DFT results

Crystal & Symmetry & Method & Result \\
\hline
FeO8Se2Tl & #148 & HSE06 & sizes of the largest moments within atomic spheres (Fe) 4.10 μB \\
CsH6KO10STe & #14 & r²SCAN & electron mass (at 15° from c) 0.97 m_e; electron mass (at 15° from the normal to the bc plane) 1.0 m_e; electron mass (along b) 1.1 m_e \\